LiGaO₂ (#26) was studied in DFT (r2SCAN), where its bulk modulus equals 101 GPa.

Gd₃Co₄Zn₂Si₆ (#139) was studied in DFT (r2SCAN), where its bulk modulus equals 122 GPa.

Within r2SCAN+rVV10, TiCl₂F₂ (#12) is found to have a bulk modulus of 22 GPa.

Within DFT (r2SCAN), ThCoAl (#62) (no spin) is found to have a bulk modulus of 103 GPa.

Within DFT (r2SCAN), LaB₃O₆ (#4) is found to have a bulk modulus of 160 GPa.

Within DFT (r2SCAN), NbVB₄ (#191) is found to have a bulk modulus of 295 GPa.

Within DFT (r2SCAN), Eu₃Y₃O₂N₄ (#123) is found to have a bulk modulus of 134 GPa.

Within DFT (r2SCAN), SrNiRuB2 (P4/nmm) is found to have a bulk modulus of 78 GPa.

Within DFT (r2SCAN), VCoNi2 (Cmcm) is found to have a bulk modulus of 224 GPa.

K2NaSc3Zr2O10 (Cm) was studied in r2SCAN+rVV10, where its bulk modulus equals 78 GPa.

Within DFT (r2SCAN), Ni₂MnSi (#59) is found to have a bulk modulus of 187 GPa.

Within DFT (r2SCAN), ThCl₂F₂ (#141) is found to have a bulk modulus of 77 GPa.